Relaxed structures from a DFT study of these cases:
- a 2-atom Bi cluster on bare rutile TiO2(110)
- a single Bi adatom on bare rutile TiO2(110)
- a 3-atom Bi cluster on bare rutile TiO2(110)
- a 4-atom Bi cluster on bare rutile TiO2(110)
- a 5-atom Bi cluster on bare rutile TiO2(110)
- a 6-atom Bi cluster on bare rutile TiO2(110)

They can include metastable forms and reference structures, such as a clean host or a free molecule. Learned potentials proposed many of the starting structures, and made any amorphous part.

A slab (Bi5H12O78Ti36, net moment 0.4 μB), relaxed in r2SCAN+rVV10 with the first 54 atoms held:
131
Lattice="10.9719 0 0 3.3121 10.4601 0 0 0 28.6" pbc="T T F"
H 0.693 0.504 2
H 3.074 2.247 2
H 5.455 3.991 2
H 7.836 5.734 2
H 10.216 7.477 2
H 12.597 9.221 2
H 6.2 1.511 2.433
O 2.484 1.582 2.391
O 4.865 3.325 2.391
H 8.581 3.255 2.433
H 10.962 4.998 2.433
O 7.245 5.068 2.391
H 2.371 6.741 2.433
O 9.626 6.812 2.391
H 4.751 8.485 2.433
O 12.007 8.555 2.391
H 7.132 10.228 2.433
O 3.415 10.298 2.391
O 6.676 0.872 3.001
O 9.057 2.615 3.001
O 11.438 4.358 3.001
O 2.846 6.102 3.001
O 5.227 7.845 3.001
O 7.608 9.588 3.001
Ti 0 0 4.27
Ti 5.486 0 4.27
O 9.032 0.152 4.27
O 4.321 1.591 4.27
Ti 2.381 1.743 4.27
Ti 7.867 1.743 4.27
O 11.413 1.895 4.27
O 6.701 3.335 4.27
Ti 4.761 3.487 4.27
Ti 10.247 3.487 4.27
O 2.821 3.639 4.27
O 9.082 5.078 4.27
Ti 1.656 5.23 4.27
Ti 7.142 5.23 4.27
O 5.202 5.382 4.27
O 11.463 6.822 4.27
Ti 4.037 6.973 4.27
Ti 9.523 6.973 4.27
O 7.583 7.125 4.27
O 2.871 8.565 4.27
Ti 6.417 8.717 4.27
Ti 11.903 8.717 4.27
O 9.964 8.869 4.27
O 5.252 10.308 4.27
O 6.676 0.872 5.538
O 9.057 2.615 5.538
O 11.438 4.358 5.538
O 2.846 6.102 5.538
O 5.227 7.845 5.538
O 7.608 9.588 5.538
O 2.409 1.73 6.304
O 4.795 3.475 6.31
O 7.164 5.214 6.308
O 9.531 6.948 6.304
O 11.924 8.705 6.299
O 3.335 10.449 6.305
Ti 10.706 7.821 7.431
O 8.644 0.691 7.54
Ti 1.218 0.875 7.463
O 11.028 2.438 7.536
Ti 3.619 2.618 7.457
O 2.438 4.188 7.541
Ti 6.002 4.368 7.527
O 4.81 5.931 7.541
Ti 8.317 6.058 7.524
O 3.291 8.006 7.546
O 9.566 9.407 7.536
Ti 13.111 9.575 7.46
Ti 6.693 0.855 7.64
O 4.74 1.023 7.578
Ti 9.073 2.597 7.625
O 7.125 2.761 7.579
Ti 11.45 4.347 7.612
O 9.508 4.511 7.569
Ti 2.86 6.086 7.58
O 11.886 6.26 7.554
O 7.182 7.671 7.551
Ti 5.245 7.839 7.587
Ti 7.624 9.573 7.634
O 5.67 9.742 7.563
O 2.382 1.729 8.849
O 4.769 3.485 8.847
O 9.538 6.993 8.839
O 11.915 8.714 8.842
O 3.324 10.452 8.849
O 7.161 5.228 8.857
O 6.711 0.806 9.541
O 9.106 2.571 9.532
O 11.471 4.34 9.52
O 2.88 6.115 9.523
O 5.223 7.826 9.546
O 7.624 9.548 9.552
Ti 2.4 1.73 10.642
Ti 4.771 3.461 10.649
Ti 9.54 6.958 10.623
Ti 11.92 8.701 10.623
Ti 3.34 10.441 10.633
Ti 7.152 5.2 10.81
Ti 4.059 6.967 10.78
O 4.31 1.59 10.894
Ti 7.926 1.729 10.914
O 6.691 3.328 10.857
O 2.85 3.594 10.887
O 9.132 5.111 10.876
Ti 12.583 5.175 10.892
O 5.226 5.326 10.949
O 11.462 6.849 10.942
Ti 5.539 0.003 10.984
O 9.083 0.096 10.994
O 11.454 1.832 10.98
Ti 10.259 3.459 10.98
O 7.649 7.094 10.975
O 2.871 8.579 10.961
Ti 6.509 8.749 10.962
O 10.027 8.832 11.002
O 5.24 10.312 10.967
O 6.668 0.951 12.101
O 9.044 2.632 12.063
O 11.482 4.349 12.06
O 2.858 6.081 12.064
O 5.254 7.776 12.109
O 7.626 9.588 12.089
Bi 7.597 4.998 13.814
Bi 3.44 2.77 14.14
Bi 6.268 2.39 14.226
Bi 2.952 5.671 14.196
Bi 5.611 7.143 14.184

A slab (Bi5H12O78Ti36, net moment 0.4 μB), relaxed in r2SCAN+rVV10 with the first 54 atoms held:
131
Lattice="10.9719 0 0 3.3121 10.4601 0 0 0 28.6" pbc="T T F"
H 0.693 0.504 2
H 3.074 2.247 2
H 5.455 3.991 2
H 7.836 5.734 2
H 10.216 7.477 2
H 12.597 9.221 2
H 6.2 1.511 2.433
O 2.484 1.582 2.391
O 4.865 3.325 2.391
H 8.581 3.255 2.433
H 10.962 4.998 2.433
O 7.245 5.068 2.391
H 2.371 6.741 2.433
O 9.626 6.812 2.391
H 4.751 8.485 2.433
O 12.007 8.555 2.391
H 7.132 10.228 2.433
O 3.415 10.298 2.391
O 6.676 0.872 3.001
O 9.057 2.615 3.001
O 11.438 4.358 3.001
O 2.846 6.102 3.001
O 5.227 7.845 3.001
O 7.608 9.588 3.001
Ti 0 0 4.27
Ti 5.486 0 4.27
O 9.032 0.152 4.27
O 4.321 1.591 4.27
Ti 2.381 1.743 4.27
Ti 7.867 1.743 4.27
O 11.413 1.895 4.27
O 6.701 3.335 4.27
Ti 4.761 3.487 4.27
Ti 10.247 3.487 4.27
O 2.821 3.639 4.27
O 9.082 5.078 4.27
Ti 1.656 5.23 4.27
Ti 7.142 5.23 4.27
O 5.202 5.382 4.27
O 11.463 6.822 4.27
Ti 4.037 6.973 4.27
Ti 9.523 6.973 4.27
O 7.583 7.125 4.27
O 2.871 8.565 4.27
Ti 6.417 8.717 4.27
Ti 11.903 8.717 4.27
O 9.964 8.869 4.27
O 5.252 10.308 4.27
O 6.676 0.872 5.538
O 9.057 2.615 5.538
O 11.438 4.358 5.538
O 2.846 6.102 5.538
O 5.227 7.845 5.538
O 7.608 9.588 5.538
O 2.41 1.746 6.303
O 4.778 3.481 6.308
O 7.147 5.22 6.31
O 9.534 6.964 6.304
O 11.919 8.706 6.305
O 3.331 10.449 6.299
Ti 1.233 0.88 7.43
O 8.64 0.693 7.533
O 11.018 2.439 7.542
Ti 3.624 2.642 7.524
Ti 5.937 4.332 7.529
Ti 8.32 6.08 7.456
O 11.876 6.261 7.548
Ti 10.72 7.825 7.463
Ti 13.111 9.585 7.46
O 5.678 9.752 7.548
Ti 6.686 0.858 7.589
O 4.749 1.028 7.563
Ti 9.07 2.611 7.581
O 7.122 2.768 7.554
O 2.423 4.188 7.556
Ti 11.453 4.35 7.612
O 9.494 4.511 7.553
O 4.806 5.938 7.567
Ti 2.857 6.1 7.622
O 7.191 7.676 7.566
Ti 5.238 7.842 7.641
O 3.287 8.008 7.552
O 9.574 9.417 7.552
Ti 7.618 9.583 7.633
O 2.392 1.713 8.838
O 7.162 5.221 8.847
O 9.549 6.977 8.848
O 11.918 8.714 8.849
O 3.328 10.451 8.843
O 4.771 3.477 8.856
O 6.716 0.864 9.546
O 9.058 2.574 9.524
O 11.439 4.351 9.52
O 2.833 6.12 9.531
O 5.226 7.884 9.541
O 7.625 9.602 9.553
Ti 2.394 1.743 10.622
Ti 9.535 6.966 10.64
Ti 11.907 8.716 10.634
Ti 3.329 10.454 10.623
Ti 7.163 5.239 10.651
Ti 7.878 1.726 10.783
Ti 4.788 3.492 10.813
O 11.447 1.847 10.948
O 6.71 3.369 10.945
Ti 10.323 3.519 10.893
O 2.803 3.584 10.878
O 9.086 5.102 10.88
O 5.245 5.366 10.86
Ti 4.008 6.963 10.91
O 7.626 7.106 10.896
O 9.065 0.116 10.969
O 4.288 1.6 10.969
Ti 1.675 5.235 10.979
O 11.454 6.863 10.974
O 2.853 8.599 10.989
Ti 6.397 8.696 10.984
O 10.009 8.844 10.972
O 5.221 10.322 10.997
Ti 8.74 10.406 10.962
O 6.679 0.921 12.109
O 9.076 2.618 12.064
O 11.423 4.348 12.06
O 2.891 6.064 12.062
O 5.268 7.742 12.102
O 7.62 9.568 12.089
Bi 4.332 3.696 13.809
Bi 8.479 5.942 14.124
Bi 6.323 1.558 14.185
Bi 8.973 3.046 14.196
Bi 5.648 6.32 14.211

A slab (Bi5H12O78Ti36), relaxed in r2SCAN+rVV10 with the first 54 atoms held:
131
Lattice="10.9719 0 0 3.3121 10.4601 0 0 0 28.6" pbc="T T F"
H 0.693 0.504 2
H 3.074 2.247 2
H 5.455 3.991 2
H 7.836 5.734 2
H 10.216 7.477 2
H 12.597 9.221 2
H 6.2 1.511 2.433
O 2.484 1.582 2.391
O 4.865 3.325 2.391
H 8.581 3.255 2.433
H 10.962 4.998 2.433
O 7.245 5.068 2.391
H 2.371 6.741 2.433
O 9.626 6.812 2.391
H 4.751 8.485 2.433
O 12.007 8.555 2.391
H 7.132 10.228 2.433
O 3.415 10.298 2.391
O 6.676 0.872 3.001
O 9.057 2.615 3.001
O 11.438 4.358 3.001
O 2.846 6.102 3.001
O 5.227 7.845 3.001
O 7.608 9.588 3.001
Ti 0 0 4.27
Ti 5.486 0 4.27
O 9.032 0.152 4.27
O 4.321 1.591 4.27
Ti 2.381 1.743 4.27
Ti 7.867 1.743 4.27
O 11.413 1.895 4.27
O 6.701 3.335 4.27
Ti 4.761 3.487 4.27
Ti 10.247 3.487 4.27
O 2.821 3.639 4.27
O 9.082 5.078 4.27
Ti 1.656 5.23 4.27
Ti 7.142 5.23 4.27
O 5.202 5.382 4.27
O 11.463 6.822 4.27
Ti 4.037 6.973 4.27
Ti 9.523 6.973 4.27
O 7.583 7.125 4.27
O 2.871 8.565 4.27
Ti 6.417 8.717 4.27
Ti 11.903 8.717 4.27
O 9.964 8.869 4.27
O 5.252 10.308 4.27
O 6.676 0.872 5.538
O 9.057 2.615 5.538
O 11.438 4.358 5.538
O 2.846 6.102 5.538
O 5.227 7.845 5.538
O 7.608 9.588 5.538
O 2.401 1.732 6.308
O 4.782 3.476 6.308
O 7.164 5.22 6.31
O 9.54 6.96 6.31
O 11.921 8.704 6.308
O 3.331 10.448 6.308
Ti 1.206 0.867 7.464
O 11.024 2.436 7.549
Ti 3.591 2.611 7.463
Ti 5.972 4.357 7.469
Ti 8.348 6.097 7.477
Ti 10.724 7.836 7.469
Ti 13.107 9.58 7.463
O 8.641 0.692 7.552
Ti 6.69 0.864 7.645
O 4.74 1.033 7.564
Ti 9.07 2.607 7.65
O 7.12 2.773 7.568
O 2.435 4.182 7.552
Ti 11.452 4.35 7.65
O 9.501 4.517 7.571
O 4.811 5.925 7.555
Ti 2.86 6.094 7.645
O 11.882 6.26 7.567
O 7.193 7.668 7.559
Ti 5.239 7.84 7.65
O 3.287 8.003 7.564
O 9.574 9.412 7.555
Ti 7.62 9.583 7.65
O 5.669 9.749 7.561
O 2.394 1.738 8.855
O 4.774 3.481 8.854
O 7.15 5.22 8.856
O 9.542 6.972 8.855
O 11.918 8.712 8.854
O 3.326 10.455 8.855
O 6.695 0.857 9.543
O 9.084 2.589 9.535
O 11.464 4.331 9.535
O 2.864 6.087 9.544
O 5.236 7.843 9.535
O 7.617 9.587 9.535
Ti 2.4 1.734 10.639
Ti 4.781 3.478 10.638
Ti 11.917 8.704 10.638
Ti 3.327 10.447 10.639
Ti 7.163 5.22 10.65
Ti 9.538 6.96 10.65
Ti 10.276 3.459 10.943
O 9.074 5.1 10.932
O 7.624 7.081 10.938
Ti 6.426 8.718 10.944
Ti 5.51 0.005 10.977
O 9.081 0.104 10.989
O 4.306 1.617 10.981
Ti 7.878 1.714 10.977
O 11.458 1.845 10.99
O 6.684 3.356 10.976
O 2.863 3.585 10.989
Ti 1.693 5.219 10.976
O 5.24 5.328 10.985
O 11.459 6.852 10.976
Ti 4.037 6.96 10.977
O 2.863 8.595 10.981
O 10.014 8.824 10.985
O 5.241 10.335 10.982
O 6.692 0.862 12.081
O 9.058 2.636 12.078
O 11.428 4.372 12.079
O 2.862 6.092 12.081
O 5.267 7.812 12.079
O 7.638 9.548 12.079
Bi 8.065 3.983 14.241
Bi 10.449 5.725 14.234
Bi 6.268 6.436 14.235
Bi 8.654 8.18 14.229
Bi 8.356 6.091 16.529

A slab (Bi5H12O78Ti36, net moment 0.5 μB), relaxed in r2SCAN+rVV10 with the first 54 atoms held:
131
Lattice="10.9719 0 0 3.3121 10.4601 0 0 0 28.6" pbc="T T F"
H 0.693 0.504 2
H 3.074 2.247 2
H 5.455 3.991 2
H 7.836 5.734 2
H 10.216 7.477 2
H 12.597 9.221 2
H 6.2 1.511 2.433
O 2.484 1.582 2.391
O 4.865 3.325 2.391
H 8.581 3.255 2.433
H 10.962 4.998 2.433
O 7.245 5.068 2.391
H 2.371 6.741 2.433
O 9.626 6.812 2.391
H 4.751 8.485 2.433
O 12.007 8.555 2.391
H 7.132 10.228 2.433
O 3.415 10.298 2.391
O 6.676 0.872 3.001
O 9.057 2.615 3.001
O 11.438 4.358 3.001
O 2.846 6.102 3.001
O 5.227 7.845 3.001
O 7.608 9.588 3.001
Ti 0 0 4.27
Ti 5.486 0 4.27
O 9.032 0.152 4.27
O 4.321 1.591 4.27
Ti 2.381 1.743 4.27
Ti 7.867 1.743 4.27
O 11.413 1.895 4.27
O 6.701 3.335 4.27
Ti 4.761 3.487 4.27
Ti 10.247 3.487 4.27
O 2.821 3.639 4.27
O 9.082 5.078 4.27
Ti 1.656 5.23 4.27
Ti 7.142 5.23 4.27
O 5.202 5.382 4.27
O 11.463 6.822 4.27
Ti 4.037 6.973 4.27
Ti 9.523 6.973 4.27
O 7.583 7.125 4.27
O 2.871 8.565 4.27
Ti 6.417 8.717 4.27
Ti 11.903 8.717 4.27
O 9.964 8.869 4.27
O 5.252 10.308 4.27
O 6.676 0.872 5.538
O 9.057 2.615 5.538
O 11.438 4.358 5.538
O 2.846 6.102 5.538
O 5.227 7.845 5.538
O 7.608 9.588 5.538
O 2.402 1.733 6.307
O 4.783 3.477 6.309
O 7.159 5.217 6.309
O 9.541 6.961 6.307
O 11.922 8.704 6.308
O 3.333 10.449 6.307
O 8.644 0.692 7.546
Ti 1.211 0.866 7.462
Ti 3.594 2.61 7.467
Ti 5.97 4.35 7.476
Ti 8.346 6.09 7.467
Ti 10.728 7.835 7.462
Ti 13.111 9.581 7.463
Ti 6.691 0.861 7.646
O 4.738 1.03 7.566
O 11.026 2.438 7.55
Ti 9.072 2.605 7.647
O 7.119 2.775 7.568
O 2.431 4.181 7.553
Ti 11.452 4.349 7.644
O 9.501 4.518 7.566
O 4.812 5.924 7.558
Ti 2.859 6.093 7.65
O 11.877 6.261 7.564
O 7.193 7.668 7.554
Ti 5.24 7.837 7.648
O 3.288 8.007 7.561
O 9.573 9.409 7.55
Ti 7.621 9.578 7.644
O 5.671 9.751 7.564
O 2.393 1.738 8.853
O 4.77 3.477 8.855
O 7.162 5.228 8.855
O 9.536 6.97 8.853
O 11.917 8.712 8.854
O 3.326 10.455 8.854
O 6.704 0.847 9.533
O 9.083 2.587 9.532
O 11.456 4.343 9.541
O 2.855 6.098 9.535
O 5.237 7.843 9.535
O 7.627 9.574 9.542
Ti 2.399 1.736 10.637
Ti 4.782 3.476 10.649
Ti 7.157 5.217 10.649
Ti 9.536 6.962 10.636
Ti 11.918 8.704 10.638
Ti 3.331 10.451 10.638
Ti 7.893 1.716 10.938
O 6.694 3.357 10.932
O 5.244 5.337 10.936
Ti 4.046 6.976 10.945
O 9.077 0.103 10.989
O 4.303 1.613 10.975
O 11.454 1.843 10.986
Ti 10.285 3.48 10.972
O 2.86 3.586 10.985
O 9.079 5.109 10.972
Ti 1.659 5.22 10.978
O 11.454 6.852 10.98
O 7.633 7.08 10.987
O 2.859 8.593 10.981
Ti 6.437 8.72 10.979
O 10.013 8.822 10.986
O 5.236 10.334 10.98
Ti 8.805 10.43 10.973
O 6.676 0.893 12.076
O 9.046 2.632 12.076
O 11.452 4.348 12.079
O 2.886 6.07 12.078
O 5.255 7.807 12.079
O 7.624 9.58 12.08
Bi 5.712 2.201 14.246
Bi 8.102 3.927 14.242
Bi 3.921 4.659 14.225
Bi 6.32 6.392 14.227
Bi 5.984 4.335 16.53

A slab (Bi5H12O78Ti36), relaxed in PBEsol with the first 54 atoms held:
131
Lattice="10.9719 0 0 3.3121 10.4601 0 0 0 28.6" pbc="T T F"
H 0.693 0.504 2
H 3.074 2.247 2
H 5.455 3.991 2
H 7.836 5.734 2
H 10.216 7.477 2
H 12.597 9.221 2
H 6.2 1.511 2.433
O 2.484 1.582 2.391
O 4.865 3.325 2.391
H 8.581 3.255 2.433
H 10.962 4.998 2.433
O 7.245 5.068 2.391
H 2.371 6.741 2.433
O 9.626 6.812 2.391
H 4.751 8.485 2.433
O 12.007 8.555 2.391
H 7.132 10.228 2.433
O 3.415 10.298 2.391
O 6.676 0.872 3.001
O 9.057 2.615 3.001
O 11.438 4.358 3.001
O 2.846 6.102 3.001
O 5.227 7.845 3.001
O 7.608 9.588 3.001
Ti 0 0 4.27
Ti 5.486 0 4.27
O 9.032 0.152 4.27
O 4.321 1.591 4.27
Ti 2.381 1.743 4.27
Ti 7.867 1.743 4.27
O 11.413 1.895 4.27
O 6.701 3.335 4.27
Ti 4.761 3.487 4.27
Ti 10.247 3.487 4.27
O 2.821 3.639 4.27
O 9.082 5.078 4.27
Ti 1.656 5.23 4.27
Ti 7.142 5.23 4.27
O 5.202 5.382 4.27
O 11.463 6.822 4.27
Ti 4.037 6.973 4.27
Ti 9.523 6.973 4.27
O 7.583 7.125 4.27
O 2.871 8.565 4.27
Ti 6.417 8.717 4.27
Ti 11.903 8.717 4.27
O 9.964 8.869 4.27
O 5.252 10.308 4.27
O 6.676 0.872 5.538
O 9.057 2.615 5.538
O 11.438 4.358 5.538
O 2.846 6.102 5.538
O 5.227 7.845 5.538
O 7.608 9.588 5.538
O 2.411 1.728 6.31
O 4.797 3.472 6.315
O 7.166 5.213 6.311
O 9.534 6.946 6.309
O 11.926 8.703 6.305
O 3.338 10.447 6.311
Ti 10.701 7.83 7.434
O 8.645 0.692 7.54
Ti 1.216 0.884 7.467
O 11.026 2.438 7.535
Ti 3.614 2.626 7.463
O 2.439 4.187 7.542
Ti 5.991 4.378 7.522
O 4.812 5.93 7.543
Ti 8.314 6.067 7.521
O 3.292 8.005 7.547
O 9.566 9.406 7.536
Ti 13.113 9.579 7.461
Ti 6.692 0.862 7.641
O 4.741 1.021 7.58
Ti 9.068 2.601 7.612
O 7.126 2.76 7.578
Ti 11.446 4.352 7.614
O 9.509 4.51 7.567
Ti 2.855 6.091 7.587
O 11.888 6.259 7.556
O 7.183 7.67 7.553
Ti 5.244 7.846 7.595
Ti 7.623 9.58 7.635
O 5.671 9.741 7.566
O 4.772 3.483 8.849
O 9.539 6.99 8.842
O 11.915 8.715 8.845
O 2.381 1.728 8.853
O 7.164 5.226 8.859
O 3.325 10.452 8.852
O 6.712 0.802 9.54
O 9.105 2.571 9.528
O 11.469 4.34 9.517
O 2.883 6.119 9.523
O 5.222 7.826 9.547
O 7.627 9.545 9.554
Ti 2.399 1.731 10.65
Ti 9.545 6.948 10.626
Ti 11.917 8.705 10.625
Ti 3.341 10.444 10.635
Ti 4.775 3.45 10.654
Ti 7.132 5.212 10.787
Ti 4.053 6.978 10.797
O 4.31 1.586 10.897
Ti 7.939 1.739 10.898
O 6.695 3.332 10.852
O 2.853 3.592 10.891
O 9.136 5.114 10.889
Ti 12.591 5.18 10.892
O 9.082 0.098 10.999
O 11.454 1.831 10.986
Ti 10.263 3.469 10.972
O 5.228 5.324 10.956
O 11.464 6.851 10.95
O 7.651 7.092 10.989
O 2.87 8.582 10.973
Ti 6.507 8.746 10.969
O 10.03 8.835 11.012
O 5.239 10.309 10.976
Ti 8.853 10.454 10.975
O 6.661 0.967 12.106
O 9.044 2.635 12.056
O 11.486 4.346 12.053
O 2.858 6.079 12.064
O 5.263 7.764 12.112
O 7.631 9.591 12.085
Bi 7.614 4.896 13.787
Bi 3.442 2.695 14.078
Bi 6.281 2.281 14.154
Bi 2.998 5.572 14.2
Bi 5.648 7.025 14.176

A slab (Bi5H12O78Ti36), relaxed in rev-vdW-DF2 with the first 54 atoms held:
131
Lattice="10.9719 0 0 3.3121 10.4601 0 0 0 28.6" pbc="T T F"
H 0.693 0.504 2
H 3.074 2.247 2
H 5.455 3.991 2
H 7.836 5.734 2
H 10.216 7.477 2
H 12.597 9.221 2
H 6.2 1.511 2.433
O 2.484 1.582 2.391
O 4.865 3.325 2.391
H 8.581 3.255 2.433
H 10.962 4.998 2.433
O 7.245 5.068 2.391
H 2.371 6.741 2.433
O 9.626 6.812 2.391
H 4.751 8.485 2.433
O 12.007 8.555 2.391
H 7.132 10.228 2.433
O 3.415 10.298 2.391
O 6.676 0.872 3.001
O 9.057 2.615 3.001
O 11.438 4.358 3.001
O 2.846 6.102 3.001
O 5.227 7.845 3.001
O 7.608 9.588 3.001
Ti 0 0 4.27
Ti 5.486 0 4.27
O 9.032 0.152 4.27
O 4.321 1.591 4.27
Ti 2.381 1.743 4.27
Ti 7.867 1.743 4.27
O 11.413 1.895 4.27
O 6.701 3.335 4.27
Ti 4.761 3.487 4.27
Ti 10.247 3.487 4.27
O 2.821 3.639 4.27
O 9.082 5.078 4.27
Ti 1.656 5.23 4.27
Ti 7.142 5.23 4.27
O 5.202 5.382 4.27
O 11.463 6.822 4.27
Ti 4.037 6.973 4.27
Ti 9.523 6.973 4.27
O 7.583 7.125 4.27
O 2.871 8.565 4.27
Ti 6.417 8.717 4.27
Ti 11.903 8.717 4.27
O 9.964 8.869 4.27
O 5.252 10.308 4.27
O 6.676 0.872 5.538
O 9.057 2.615 5.538
O 11.438 4.358 5.538
O 2.846 6.102 5.538
O 5.227 7.845 5.538
O 7.608 9.588 5.538
O 2.41 1.727 6.32
O 4.797 3.472 6.325
O 7.167 5.213 6.322
O 9.534 6.947 6.32
O 11.926 8.704 6.315
O 3.337 10.447 6.322
Ti 1.22 0.874 7.488
Ti 3.619 2.62 7.477
Ti 6.003 4.369 7.545
Ti 8.316 6.061 7.546
Ti 10.707 7.822 7.453
Ti 13.112 9.577 7.484
O 8.645 0.69 7.563
O 4.741 1.022 7.605
O 11.028 2.436 7.558
O 7.126 2.76 7.603
O 2.439 4.185 7.561
Ti 11.451 4.346 7.646
O 9.51 4.51 7.594
O 4.812 5.929 7.559
Ti 2.861 6.086 7.609
O 11.887 6.259 7.579
O 7.184 7.669 7.572
Ti 5.245 7.838 7.617
O 3.292 8.004 7.569
O 9.567 9.406 7.56
O 5.671 9.741 7.59
Ti 6.693 0.855 7.676
Ti 9.074 2.598 7.653
Ti 7.625 9.574 7.673
O 2.383 1.731 8.886
O 4.771 3.486 8.882
O 7.161 5.227 8.892
O 9.538 6.992 8.876
O 11.916 8.715 8.88
O 3.324 10.452 8.887
O 6.712 0.805 9.583
O 9.105 2.569 9.572
O 11.475 4.335 9.56
O 2.886 6.109 9.561
O 5.226 7.82 9.583
O 7.625 9.545 9.595
Ti 2.403 1.728 10.686
Ti 4.774 3.457 10.69
Ti 9.543 6.955 10.668
Ti 11.922 8.702 10.668
Ti 3.342 10.44 10.679
Ti 7.149 5.204 10.844
Ti 4.061 6.967 10.838
O 6.696 3.326 10.915
O 9.134 5.107 10.935
Ti 12.592 5.18 10.948
O 4.314 1.587 10.958
Ti 7.933 1.733 10.966
O 11.456 1.833 11.039
Ti 10.268 3.46 11.034
O 2.855 3.592 10.955
O 5.229 5.324 11.016
O 11.466 6.846 10.996
O 7.649 7.092 11.039
O 2.873 8.577 11.018
Ti 6.506 8.745 11.024
O 5.242 10.308 11.022
Ti 8.856 10.457 11.041
O 9.084 0.097 11.054
O 10.028 8.832 11.063
O 9.047 2.633 12.128
O 11.485 4.35 12.124
O 2.86 6.079 12.126
O 6.67 0.95 12.172
O 5.256 7.776 12.172
O 7.627 9.588 12.157
Bi 7.614 4.965 13.883
Bi 3.412 2.717 14.209
Bi 6.275 2.329 14.304
Bi 2.944 5.636 14.29
Bi 5.621 7.114 14.277

A slab (Bi5H12O78Ti36), relaxed in PBEsol with the first 54 atoms held:
131
Lattice="10.9719 0 0 3.3121 10.4601 0 0 0 28.6" pbc="T T F"
H 0.693 0.504 2
H 3.074 2.247 2
H 5.455 3.991 2
H 7.836 5.734 2
H 10.216 7.477 2
H 12.597 9.221 2
H 6.2 1.511 2.433
O 2.484 1.582 2.391
O 4.865 3.325 2.391
H 8.581 3.255 2.433
H 10.962 4.998 2.433
O 7.245 5.068 2.391
H 2.371 6.741 2.433
O 9.626 6.812 2.391
H 4.751 8.485 2.433
O 12.007 8.555 2.391
H 7.132 10.228 2.433
O 3.415 10.298 2.391
O 6.676 0.872 3.001
O 9.057 2.615 3.001
O 11.438 4.358 3.001
O 2.846 6.102 3.001
O 5.227 7.845 3.001
O 7.608 9.588 3.001
Ti 0 0 4.27
Ti 5.486 0 4.27
O 9.032 0.152 4.27
O 4.321 1.591 4.27
Ti 2.381 1.743 4.27
Ti 7.867 1.743 4.27
O 11.413 1.895 4.27
O 6.701 3.335 4.27
Ti 4.761 3.487 4.27
Ti 10.247 3.487 4.27
O 2.821 3.639 4.27
O 9.082 5.078 4.27
Ti 1.656 5.23 4.27
Ti 7.142 5.23 4.27
O 5.202 5.382 4.27
O 11.463 6.822 4.27
Ti 4.037 6.973 4.27
Ti 9.523 6.973 4.27
O 7.583 7.125 4.27
O 2.871 8.565 4.27
Ti 6.417 8.717 4.27
Ti 11.903 8.717 4.27
O 9.964 8.869 4.27
O 5.252 10.308 4.27
O 6.676 0.872 5.538
O 9.057 2.615 5.538
O 11.438 4.358 5.538
O 2.846 6.102 5.538
O 5.227 7.845 5.538
O 7.608 9.588 5.538
O 2.405 1.73 6.313
O 4.787 3.475 6.315
O 7.161 5.213 6.315
O 9.543 6.957 6.313
O 11.925 8.702 6.313
O 3.335 10.446 6.313
O 8.646 0.69 7.546
Ti 1.216 0.862 7.463
Ti 3.6 2.607 7.471
Ti 5.974 4.346 7.483
Ti 8.348 6.084 7.47
Ti 10.732 7.83 7.464
Ti 13.116 9.576 7.466
Ti 6.694 0.857 7.647
O 4.741 1.029 7.566
O 11.027 2.436 7.551
Ti 9.075 2.6 7.647
O 7.121 2.772 7.57
O 2.433 4.179 7.556
Ti 11.455 4.345 7.642
O 9.502 4.515 7.566
O 4.814 5.923 7.561
Ti 2.863 6.089 7.649
O 11.879 6.259 7.562
O 7.195 7.667 7.556
Ti 5.243 7.833 7.65
O 3.289 8.005 7.559
O 9.574 9.407 7.551
Ti 7.625 9.574 7.642
O 5.673 9.749 7.562
O 2.393 1.737 8.855
O 4.77 3.475 8.859
O 7.163 5.229 8.859
O 9.538 6.969 8.855
O 11.918 8.711 8.857
O 3.327 10.454 8.857
O 6.708 0.842 9.533
O 9.086 2.583 9.533
O 11.457 4.341 9.539
O 2.857 6.098 9.534
O 5.237 7.841 9.534
O 7.628 9.571 9.539
Ti 2.4 1.734 10.638
Ti 9.538 6.961 10.638
Ti 11.919 8.702 10.64
Ti 3.334 10.45 10.64
Ti 4.783 3.475 10.657
Ti 7.158 5.215 10.657
Ti 7.898 1.714 10.937
O 6.696 3.355 10.933
O 5.245 5.336 10.938
Ti 4.045 6.976 10.943
O 9.079 0.1 10.999
O 4.302 1.609 10.98
O 11.454 1.839 10.994
Ti 10.287 3.478 10.969
O 2.859 3.581 10.99
O 9.082 5.11 10.981
Ti 1.659 5.218 10.973
O 11.457 6.851 10.987
O 7.638 7.081 10.99
O 2.861 8.591 10.992
Ti 6.442 8.721 10.973
O 10.016 8.82 10.994
O 5.237 10.331 10.988
Ti 8.809 10.43 10.97
O 6.677 0.893 12.074
O 9.046 2.633 12.075
O 11.454 4.347 12.073
O 2.892 6.061 12.076
O 5.264 7.798 12.076
O 7.626 9.578 12.073
Bi 5.699 2.226 14.202
Bi 8.079 3.96 14.188
Bi 3.903 4.676 14.198
Bi 6.285 6.413 14.194
Bi 5.983 4.326 16.48
